First-principles data

Crystal	System	Theory	Remark	Interlayer binding energy (per interface) [meV/Å²]
5-layer WSe2 stack with AbA BcB CbC BcB CbC stacking	stacking listed bottom to top, anions in uppercase	optB86b-vdW	not checked against measurements; sensitive to the choice of valence shells	25.28